DFT results

scandium mononitride (space group Fm-3m), in shear on (110) along [1-10], other stresses relaxed | DFT (r2SCAN) | lowest phonon frequency (over a small supercell's wavevectors without the translations, negative if imaginary, at 3.5% shear strain): 4.20 THz
SiC (space group F-43m), under a constant hydrostatic pressure of 8 GPa, in tension along [100], other stresses relaxed, stress and strain counted from the hydrostatic state | DFT (r2SCAN) | lowest phonon frequency (over a small supercell's wavevectors without the translations, negative if imaginary, at 30% tensile strain): 5.31 THz
tantalum monocarbide (space group Fm-3m), in tension along [110], other stresses relaxed | DFT (r2SCAN) (remark: past the first instability in r2SCAN) | lowest phonon frequency (over a small supercell's wavevectors without the translations, negative if imaginary, at 10% tensile strain): -1.57 THz | lowest phonon frequency (over a small supercell's wavevectors without the translations, negative if imaginary, at 12.5% tensile strain): -2.28 THz | lowest phonon frequency (over a small supercell's wavevectors without the translations, negative if imaginary, at 20% tensile strain): -3.06 THz | lowest phonon frequency (over a small supercell's wavevectors without the translations, negative if imaginary, at 30% tensile strain): -7.54 THz